Simulation summary

With DFT-r2SCAN, we obtain for GeSe2 in Fdd2, orthorhombic a magnetic moment per atom of 0.00 Bohr magnetons per atom.